First-principles data

KThIr3Si3(001) slab [P4/nmm, tetragonal]; r2SCAN+rVV10; surface energy σ: 0.1 J/m^2
TlInSe2 [C2/c], (001) surface; r2SCAN+rVV10; surface energy σ: 0.2 J/m^2
Sc5Te8(100) slab [C2/m, monoclinic]; r2SCAN+rVV10; surface energy σ: 0.6 J/m^2
Be3GePN5(211) slab [P-4, tetragonal]; DFT-r2SCAN (remark: may be polar); surface energy σ: 2.8 J/m^2
barium zinc tantalate(10-10) slab [P-3m1, trigonal]; DFT-r2SCAN; surface energy σ: 1.1 J/m^2
RaCu2ThS4(010) slab [Cm, monoclinic]; DFT-r2SCAN; surface energy σ: 0.8 J/m^2
KBa4Sr3Bi3Te3(0001) slab [R3, rhombohedral]; r2SCAN+rVV10 (remark: may be polar); surface energy σ: 0.7 J/m^2
CsRh6Al4Bi2 [P4/mmm], (001) surface; DFT-r2SCAN; surface energy σ: 0.2 J/m^2
SrPtSi4O10(001) slab [P4/ncc, tetragonal]; DFT-r2SCAN (remark: may be polar); surface energy σ: 1.5 J/m^2
IrCuGa3 [P3m1], (01-11) surface; DFT-r2SCAN; surface energy σ: 1.2 J/m^2
thorium monoselenide(001) slab [I41md, tetragonal]; r2SCAN+rVV10; surface energy σ: 1.1 J/m^2
Re5Ge3(112) slab [I4/mcm, tetragonal]; DFT-r2SCAN (remark: perhaps lowered by a distortion); surface energy σ: 1.1 J/m^2
Na2AgAl13Te20(10-1) slab [P1, triclinic]; DFT-r2SCAN; surface energy σ: 0.2 J/m^2
pyrochlore cadmium pyroantimonate(331) slab; DFT-r2SCAN (remark: may be polar); surface energy σ: 1.7 J/m^2
SrCa2PSI(0001) slab [P3m1, trigonal]; DFT-r2SCAN; surface energy σ: 0.3 J/m^2
La3Cu2Sb4(112) slab [I-42d, tetragonal]; DFT-r2SCAN; surface energy σ: 0.9 J/m^2
SrTaO3(121) slab [Pnma, orthorhombic]; DFT-r2SCAN; surface energy σ: 1.3 J/m^2
Ta5CN4(01-18) slab [R-3m, rhombohedral]; DFT-r2SCAN; surface energy σ: 2.9 J/m^2
Tb4Zr2N5(0001) slab [P-3m1, trigonal]; DFT-r2SCAN; surface energy σ: 1.5 J/m^2
Fe4Sn2B(110) slab [I4/mcm, tetragonal]; DFT-r2SCAN; surface energy σ: 0.8 J/m^2
LiMg3IrPtGa2 [P-4m2], (101) surface; r2SCAN+rVV10; surface energy σ: 1.1 J/m^2
Ta2Mn2SiP(010) slab [Pmc21, orthorhombic]; r2SCAN+rVV10; surface energy σ: 2.8 J/m^2
Cr3MnFe4Al8Si8(001) slab [Cmm2, orthorhombic]; DFT-r2SCAN; surface energy σ: 1.6 J/m^2
NaBa24N8F23(20-1) slab [Cm, monoclinic]; DFT-r2SCAN; surface energy σ: 0.2 J/m^2